First-principles data

At the DFT-r2SCAN level, BeTe2Zn (P-4m2) shows a theoretical density of 5.36 g/cm^3, a formation energy ΔEcp relative to the most competing phases of 19 meV atom⁻¹ and a cohesive energy of 2.95 eV per atom. According to DFT-r2SCAN, the (0001) surface of CIrV2 (P63/mmc) has an E_surf of 2.69 J/m^2. According to DFT-r2SCAN, GaPt3Y4 (Pmm2) has a ΔEf of -1.20 eV per atom. According to DFT-r2SCAN, LiMg3Y4 (R-3m) has a cell volume per atom of 27.5 A^3/atom. According to derived from displacements and Berry phases for the dielectric response (r²SCAN+U), rhombohedral BiFeO3 (R3c) has an average polar-mode frequency ⟨ω⟩ of 139 1/cm. At the Boltzmann equation in r²SCAN level, Pb2TeO5 (C2/c) shows a relative coherence contribution to the lattice thermal conductivity at 300 K (BTE, r2SCAN) of 26.28 %, a κph anisotropy ratio (max/min, 300 K, r2SCAN-BTE) of 1.84, a lowest directional κL at 300 K (r2SCAN) of 1.03 W m⁻¹ K⁻¹, an average frequency-normalised phonon linewidth at 300 K (Boltzmann transport, r2SCAN) of 5.11 % and an orientation-averaged phonon thermal conductivity at 300 K from r²SCAN Boltzmann transport calculations of 1.39 W m⁻¹ K⁻¹. At the r²SCAN+rVV10 level, Sr3Al2P4 (C2/c) shows a total magnetic moment per atom of 0.00 μ_B/atom. According to r²SCAN0, orthorhombic Ba2O4Si has a total magnetic moment per atom of 0.00 μ_B/atom. At the r²SCAN's bands fitted to HSE06's (with spin-orbit coupling) level, Pb4S4SnTe (R3m) shows an electronic band gap used (HSE06 hybrid functional, spin-orbit effects included) of 0.09 eV. At the r²SCAN+DMFT at 600 K with no U on the anions level, CaMnTe2 (R-3m) shows an optical absorption edge of the insulator at α = 5 μm⁻¹ from dynamical mean-field theory of 2.8 eV, a solar-weighted absorptance of a 200 nm layer from dynamical mean-field theory of 12.9 %, an optical absorption coefficient α at λ = 633 nm (DMFT) of 0.0 per μm, a reflectivity at 633 nm (DMFT) of 22 % and a paramagnetic-phase gap from DMFT optics of 2.1 eV. At the Boltzmann equation in r²SCAN, with Hg's mass set to 40 level, Gd2HgO4 (C2/m) (temperature: 300, mass of: Hg, mass: 40.0) (remark: without scattering by spins) shows a r2SCAN lattice thermal conductivity κ_lat in the b direction at 300 K from the Boltzmann transport equation with one element's mass altered of 6.90 W m⁻¹ K⁻¹ and a c-axis lattice thermal conductivity at 300 K from the Boltzmann transport equation in r2SCAN with the atomic mass of one element altered of 5.36 W m⁻¹ K⁻¹. According to r²SCAN+rVV10, the (111) surface of BiHg8 (P-1) has an E_surf of 0.42 J/m^2. In experiments on BaHf0.5Ti0.5O3 (alloy, amorphous), the optical gap is 4.6 eV (film, direct allowed transition fit, spectroscopic ellipsometry). At the DFT-HSE06 level, Ba2HfTiO6 (P4mm) shows a calculated band gap Eg of 4.05 eV. At the DFT-r2SCAN level, Li8TiO6 (P63cm) shows a ΔEf of -2.33 eV per atom. At the Boltzmann equation in r²SCAN, with Co's mass set to 27 level, Co2S4Zn (Fd-3m) (temperature: 300, mass of: Co, mass: 27.0) shows an orientation-averaged phonon thermal conductivity at 300 K from the Boltzmann transport equation using r²SCAN and a modified mass for one element of 21.56 W m⁻¹ K⁻¹, a phonon thermal conductivity κph in the highest-κ direction at 300 K, from the Boltzmann equation with r2SCAN and a modified mass for one element of 21.56 W m⁻¹ K⁻¹, a κ_lat along the lowest-conductivity axis (T = 300 K, BTE, r²SCAN, mass of one atomic species changed) of 21.56 W m⁻¹ K⁻¹, a ratio of maximum to minimum directional lattice thermal conductivity at 300 K from the Boltzmann transport equation with r2SCAN and an altered atomic mass for one element of 1.00, a direction-averaged κL at 300 K without isotope scattering (r2SCAN phonon BTE, modified atomic mass for one element) of 22.23 W m⁻¹ K⁻¹ and a mean phonon Γ/ω at 300 K (r2SCAN BTE, atomic mass of one species altered) of 0.62 %. At the DFT (LDA) level, PtSi (P212121) shows a shear modulus G of 76 GPa and a modulus of elasticity of 200 GPa.